At the DFT (PBE) level, tetragonal La5Y3O8H8 (P-4m2) shows a mixing energy relative to LaOH and YOH in the P4/nmm structure of 17.99 meV atom⁻¹.